Simulation summary

1. MgCr$_{5}$S$_{8}$ (I-4m2), neutral Cr-site vacancy ($\mathrm{V_{Cr}}$) (6-fold site), 28-atom host supercell: HSE06 density of states N(E) averaged over approximately E$_{F}$ ± 0.4 eV 0.117 states/eV per atom, spin polarisation in the vicinity of the Fermi level 97.22 %, net magnetic moment of the simulation cell (spin only) 26 μB, largest on-site spin moment 3.030 μB
2. Ca$_{2}$Pt$_{3}$ZnSi$_{4}$ (C222), substitutional Ge impurity at the Si site ($\mathrm{Ge_{Si}}$) (site 1 of 3), substitution level 1/12: GGA-PBEsol density of states N(E) averaged over approximately E$_{F}$ ± 0.4 eV 0.389 states/eV per atom
3. Mg$_{2}$Sc$_{2}$Ir$_{4}$B (I4/mmm): AM05 density of states N(E) averaged over approximately E$_{F}$ ± 0.4 eV 0.280 states/eV per atom
4. Pb$_{4}$ZnCdSn$_{2}$Te$_{8}$ (I4/mmm): GGA-PBEsol (remark: doubtful) density of states N(E) averaged over approximately E$_{F}$ ± 0.4 eV 0.223 states/eV per atom
5. CrCo$_{8}$ (I4/mmm), substitutional Fe impurity at the Co site ($\mathrm{Fe_{Co}}$) (next to 11 Co and 1 Cr), substitution level 1/24: r²SCAN (remark: doubtful: the cells may be in different spin or electronic states, so their differences needn't come from the stated change) density of states N(E) averaged over approximately E$_{F}$ ± 0.4 eV 0.946 states/eV per atom, spin polarisation in the vicinity of the Fermi level -16.89 %, net magnetic moment of the simulation cell (spin only) 51.43 μB, largest on-site spin moment 2.903 μB
6. Ti6ZnAs2 (P31m): HSE12 density of states N(E) averaged over approximately E$_{F}$ ± 0.4 eV 0.469 states/eV per atom
7. V$_{6}$RhPt (Pm-3), substitutional Fe impurity at the Rh site ($\mathrm{Fe_{Rh}}$), substitution level 1/4: HSE06 density of states N(E) averaged over approximately E$_{F}$ ± 0.4 eV 0.667 states/eV per atom
8. Fe$_{6}$SnSi (P4/mmm): BEEF-vdW density of states N(E) averaged over approximately E$_{F}$ ± 0.4 eV 0.835 states/eV per atom, spin polarisation in the vicinity of the Fermi level -24.35 %, largest on-site spin moment 2.613 μB
9. LaScNi10 (Pmmm), neutral C interstitial, 24-atom cell: r²SCAN density of states N(E) averaged over approximately E$_{F}$ ± 0.4 eV 0.866 states/eV per atom, spin polarisation in the vicinity of the Fermi level -40.38 %, net magnetic moment of the simulation cell (spin only) 5.727 μB, largest on-site spin moment 0.520 μB
10. ScBiRu$_{2}$O$_{6}$ (R3), substitutional Al impurity at the Sc site ($\mathrm{Al_{Sc}}$), substitution level 1/4: HSE12 (remark: doubtful: the average over energy may be far from the value at the Fermi level itself, and can even change the other way) density of states N(E) averaged over approximately E$_{F}$ ± 0.4 eV 0.216 states/eV per atom
11. Co$_{5}$Pt$_{2}$Pd (Pmm2), substitutional Ag impurity at the Pt site ($\mathrm{Ag_{Pt}}$) (next to 6 Co, 4 Pd and 2 Pt), substitution level 1/8: GGA-PBEsol density of states N(E) averaged over approximately E$_{F}$ ± 0.4 eV 1.123 states/eV per atom, spin polarisation in the vicinity of the Fermi level -55.53 %, net magnetic moment of the simulation cell (spin only) 38.47 μB, largest on-site spin moment 1.813 μB
12. HfZrTa$_{2}$Nb$_{2}$ (Cm): r²SCAN density of states N(E) averaged over approximately E$_{F}$ ± 0.4 eV 1.228 states/eV per atom, ΔE$_{mix}$ vs. P3m1 HfTaNb and P3m1 ZrTaNb 0.222 meV/atom
13. TaMo$_{4}$S$_{10}$ (Cm), neutral S-site vacancy ($\mathrm{V_{S}}$) (site 5 of 10), 30-atom host supercell: GFN1-xTB (tight binding) density of states N(E) averaged over approximately E$_{F}$ ± 0.4 eV 0.404 states/eV per atom
14. TaNb$_{2}$WS$_{8}$ (Imm2): rev-vdW-DF2 density of states N(E) averaged over approximately E$_{F}$ ± 0.4 eV 0.573 states/eV per atom
15. Y$_{2}$Pd$_{2}$Al (P4/mbm): TASK density of states N(E) averaged over approximately E$_{F}$ ± 0.4 eV 0.536 states/eV per atom
16. orthorhombic YFO: GGA-PBEsol density of states N(E) averaged over approximately E$_{F}$ ± 0.4 eV 0.642 states/eV per atom, spin polarisation in the vicinity of the Fermi level -55.78 %, largest on-site spin moment 2.389 μB
17. Ti$_{8}$CO$_{4}$ (P-4m2), substitutional N impurity at the O site ($\mathrm{N_{O}}$) (site 2 of 3), substitution level 1/8: GFN1-xTB (tight binding) density of states N(E) averaged over approximately E$_{F}$ ± 0.4 eV 2.140 states/eV per atom
18. A15 Ta$_{3}$Au: GGA-PBEsol density of states N(E) averaged over approximately E$_{F}$ ± 0.4 eV 1.105 states/eV per atom
19. Mn3SnGe2 (P6/mmm): vdW-DF2 density of states N(E) averaged over approximately E$_{F}$ ± 0.4 eV 0.662 states/eV per atom, spin polarisation in the vicinity of the Fermi level -5.90 %, largest on-site spin moment 1.998 μB
20. Hf$_{6}$TiC$_{7}$ (R-3m), neutral C-site vacancy ($\mathrm{V_{C}}$) (site 1 of 4), 42-atom host supercell: r²SCAN density of states N(E) averaged over approximately E$_{F}$ ± 0.4 eV 0.154 states/eV per atom
21. Ag$_{7}$Cu (P-1): GAM (remark: doubtful: the k-mesh, or the interpolation on it, may be too coarse) density of states N(E) averaged over approximately E$_{F}$ ± 0.4 eV 0.243 states/eV per atom
22. YZr$_{2}$Cu$_{9}$ (R-3m), neutral Cu-site vacancy ($\mathrm{V_{Cu}}$) (site 3 of 3), 36-atom host supercell: GGA-PBEsol (remark: doubtful: the average over energy may be far from the value at the Fermi level itself, and can even change the other way) density of states N(E) averaged over approximately E$_{F}$ ± 0.4 eV 0.711 states/eV per atom
23. NbPd$_{2}$Al$_{3}$ (P4/mmm), substitutional Hf impurity at the Nb site ($\mathrm{Hf_{Nb}}$), substitution level 1/4: LDA density of states N(E) averaged over approximately E$_{F}$ ± 0.4 eV 0.381 states/eV per atom
24. Au6CuInSn8 (P-3m1), neutral Cu interstitial, 48-atom cell: GGA-PBEsol density of states N(E) averaged over approximately E$_{F}$ ± 0.4 eV 0.368 states/eV per atom
25. LaScC (Pmmn), neutral C-site vacancy ($\mathrm{V_{C}}$), 36-atom host supercell: HSE06 (remark: doubtful: the average over energy may be far from the value at the Fermi level itself, and can even change the other way) density of states N(E) averaged over approximately E$_{F}$ ± 0.4 eV 0.607 states/eV per atom
26. luzonite Cu$_{3}$AsS$_{4}$, substitutional Al impurity at the Cu site ($\mathrm{Al_{Cu}}$) (site 1 of 2), substitution level 1/12: HSE06 density of states N(E) averaged over approximately E$_{F}$ ± 0.4 eV 0.107 states/eV per atom
27. Zr$_{12}$PdIn$_{3}$ (P4/mmm), substitutional Ti impurity at the Zr site ($\mathrm{Ti_{Zr}}$) (site 3 of 5), with 4.17% titanium: HSEsol (remark: doubtful: the cells may differ in a second way, such as a distortion that only some of them made, so their differences needn't come from the stated change) density of states N(E) averaged over approximately E$_{F}$ ± 0.4 eV 0.777 states/eV per atom
28. GdB4 (P4/mbm), N substituting for B (site 3 of 3), 1 in 32: HSE06 density of states N(E) averaged over approximately E$_{F}$ ± 0.4 eV 0.116 states/eV per atom, spin polarisation in the vicinity of the Fermi level -1.23 %, net magnetic moment of the simulation cell (spin only) 56.28 μB, largest on-site spin moment 7.022 μB
29. ScIr2In (P4/mmm), neutral In vacancy, 32-atom cell: MVS density of states N(E) averaged over approximately E$_{F}$ ± 0.4 eV 0.346 states/eV per atom
30. Ti$_{3}$Ta$_{4}$NbC$_{4}$ (P3m1): r2SCAN+SOC density of states N(E) averaged over approximately E$_{F}$ ± 0.4 eV 0.592 states/eV per atom
31. Ta2WCo9 (P4/mmm), neutral W vacancy, 48-atom cell: r2SCAN+rVV10 density of states N(E) averaged over approximately E$_{F}$ ± 0.4 eV 0.935 states/eV per atom
32. Ta3V3SiGe2 (P-62m): MS2 density of states N(E) averaged over approximately E$_{F}$ ± 0.4 eV 0.458 states/eV per atom, spin polarisation in the vicinity of the Fermi level -14.37 %, largest on-site spin moment 1.287 μB